Calculated properties

HSE06 predicts that cubic Sr2TiGeO6 (Fm-3m) has a computed direct gap E_g^dir of 4.40 eV and a bandgap calculated with spin–orbit coupling (SOC) of 4.38 eV. r2SCAN predicts that Rb2KCoH6 (Fm-3m) has a computed direct gap E_g^dir of 2.44 eV. HSE06 gives triclinic C15H12CdN4O4 (P-1) a computed direct gap E_g^dir of 4.27 eV and a bandgap calculated with spin–orbit coupling (SOC) of 4.24 eV. HSE06 gives C8H13NO6 (P21) a computed direct gap E_g^dir of 4.42 eV and a bandgap calculated with spin–orbit coupling (SOC) of 4.34 eV. HSE06 predicts that monoclinic La2CuMnO6 (C2/m) has a computed direct gap E_g^dir of 3.00 eV. HSE06 predicts that MgInMoF6 (P-31c) has a computed direct gap E_g^dir of 4.13 eV. HSE06 gives monoclinic K6Ti2OS6 (P21/c) a computed direct gap E_g^dir of 3.65 eV and a bandgap calculated with spin–orbit coupling (SOC) of 3.65 eV. HSE06 gives cubic Eu3AsBr3 (Pm-3m) a computed direct gap E_g^dir of 0.77 eV. HSE06 gives tetragonal Cs2MnF5 (P4/mmm) a computed direct gap E_g^dir of 4.19 eV. r2SCAN+rVV10 gives cubic francium hydride (Pm-3m) a computed direct gap E_g^dir of 2.85 eV, a bandgap calculated with spin–orbit coupling (SOC) of 2.83 eV and a computed lowest direct bandgap including spin-orbit interaction of 2.83 eV. r2SCAN+U+rVV10 gives trigonal KMnPuCl6 (P-31c) a computed direct gap E_g^dir of 1.15 eV and a bandgap calculated with spin–orbit coupling (SOC) of 0.98 eV. HSE06 predicts that orthorhombic Na2BO2(OH) (Pnma) has a computed direct gap E_g^dir of 5.73 eV and a bandgap calculated with spin–orbit coupling (SOC) of 5.73 eV. HSE06 gives cubic LiLuIn2F6 (Fm-3m) a computed direct gap E_g^dir of 4.00 eV and a bandgap calculated with spin–orbit coupling (SOC) of 3.98 eV. HSE06 gives monoclinic KSrBP2O8 (Cc) a computed direct gap E_g^dir of 7.30 eV and a bandgap calculated with spin–orbit coupling (SOC) of 7.25 eV. HSE06 predicts that monoclinic C8H14INO2Si (P21) has a computed direct gap E_g^dir of 3.38 eV, a bandgap calculated with spin–orbit coupling (SOC) of 3.12 eV and a computed lowest direct bandgap including spin-orbit interaction of 3.14 eV. HSE06 gives monoclinic Na3CePu2Se6 (C2/m) a computed direct gap E_g^dir of 2.43 eV. HSE06 gives KCu2NbS4 (Ama2) a computed direct gap E_g^dir of 2.76 eV and a bandgap calculated with spin–orbit coupling (SOC) of 2.73 eV. HSE06 predicts that Cs4Co3F10 (P-1) has a computed direct gap E_g^dir of 4.84 eV. HSE06 predicts that orthorhombic BiMgF5 (Immm) has a computed direct gap E_g^dir of 5.37 eV, a bandgap calculated with spin–orbit coupling (SOC) of 4.32 eV and a computed lowest direct bandgap including spin-orbit interaction of 4.87 eV. HSE06 predicts that MgCoSn2V3(PO4)6 (P1) has a computed direct gap E_g^dir of 1.85 eV and a bandgap calculated with spin–orbit coupling (SOC) of 1.84 eV. HSE06 gives tetragonal NpOBr4 (I4/m) a computed direct gap E_g^dir of 1.82 eV. HSE06 gives monoclinic (NH4)2Pd(C2O4)2·2H2O (P21/c) a computed direct gap E_g^dir of 4.36 eV and a bandgap calculated with spin–orbit coupling (SOC) of 4.31 eV. r2SCAN+rVV10 gives monoclinic C8H18Cl4N2O4Pt (P21/c) a computed direct gap E_g^dir of 2.54 eV and a bandgap calculated with spin–orbit coupling (SOC) of 2.29 eV. HSE06 predicts that rhombohedral Ca2SI2 (R-3m) has a computed direct gap E_g^dir of 4.37 eV, a bandgap calculated with spin–orbit coupling (SOC) of 3.36 eV and a computed lowest direct bandgap including spin-orbit interaction of 4.13 eV. HSE06 predicts that tetragonal GdSbO2Br2 (P4mm) has a computed direct gap E_g^dir of 3.19 eV and a bandgap calculated with spin–orbit coupling (SOC) of 2.39 eV. HSE06 gives monoclinic K2NbBr4F2 (C2/m) a computed direct gap E_g^dir of 2.64 eV. HSE06 predicts that AgCoPdO4 (Imma) has a computed direct gap E_g^dir of 1.75 eV and a bandgap calculated with spin–orbit coupling (SOC) of 1.44 eV. HSE06 predicts that SrMn3(CO3)4 (R32) has a computed direct gap E_g^dir of 5.26 eV. r2SCAN predicts that K3Tb2YO6 (C2/m) (remark: 4f levels left out) has a computed direct gap E_g^dir of 4.57 eV. HSE06 predicts that orthorhombic MnScInTe3 (Cmcm) has a computed direct gap E_g^dir of 1.35 eV and a bandgap calculated with spin–orbit coupling (SOC) of 1.17 eV. HSE06 predicts that rhombohedral Ag2MgHgCl6 (R3) has a computed direct gap E_g^dir of 2.69 eV, a bandgap calculated with spin–orbit coupling (SOC) of 2.63 eV and a computed lowest direct bandgap including spin-orbit interaction of 2.63 eV. HSE06 predicts that cubic Ba2HoPaO6 (Fm-3m) (remark: 4f levels left out) has a computed direct gap E_g^dir of 5.51 eV, a bandgap calculated with spin–orbit coupling (SOC) of 5.12 eV and a computed lowest direct bandgap including spin-orbit interaction of 5.16 eV.